Calculated properties

Q: What does HSE06 hybrid DFT give for interstitial Mo in GaAl3P4 [P-43m] (an ordered alloy) (remark: a lower state may be missing; this method missed its lab check on levels)?
A: The E_ZPL (hole capture, initial charge 0) is 1.15 eV, the relaxation energy for hole capture in charge state 0 is 0.16 eV, the average phonon energy for hole capture in charge state 0 is 45 meV, the lower bound on the Huang–Rhys factor S for hole capture in charge state 0 is 3.5, the classical barrier for nonradiative hole capture in charge state 0 is 1.57 eV and the emission peak energy for radiative hole capture in charge state 0 is 1.00 eV.

Q: What does r2SCAN with HSE06 band edges give for Mn on Mg's site in MgZnO2 [Pmc21] (an ordered alloy) (remark: this method missed its lab check on levels)?
A: The E_ZPL (hole capture, initial charge 0) is 1.96 eV.

Q: What does DD-RSH-CAM give for substitutional hafnium on the magnesium site in ordered Mg0.25Zn0.75Se [P-43m] (chemically ordered alloy)?
A: The E_ZPL (hole capture, initial charge +1) is 2.21 eV, the relaxation energy for hole capture in charge state +1 is 0.34 eV, the average phonon energy for hole capture in charge state +1 is 25 meV, the lower bound on the Huang–Rhys factor S for hole capture in charge state +1 is 13.3, the classical barrier for nonradiative hole capture in charge state +1 is 2.63 eV and the emission peak energy for radiative hole capture in charge state +1 is 1.88 eV.

Q: What does r2SCAN with HSE06 band edges give for interstitial platinum in ordered Hf0.5Zr0.5O2 [P2_1] (chemically ordered alloy) (remark: a lower state may be missing)?
A: The ZPL position for electron capture by a center of charge +1 is 3.07 eV, the relaxation energy for electron capture in charge state +1 is 1.61 eV, the mean energy of the phonons coupled to electron capture by a center of charge +1 is 48 meV, the classical barrier height E_b for radiationless electron capture at defect charge +1 is 0.33 eV and the 300 K emission peak width (FWHM) for capture of a CBM electron by the +1 charge state is 0.77 eV.